DFT results

compound  space group  case  theory  volume [A^3/atom]
pyrochlore Bi2Sn2O7  Fd-3m  -1% biaxial strain in the (110) plane  GGA-PBEsol  13.5
F  Cmce  at 2 GPa  HSE06+D3  13.1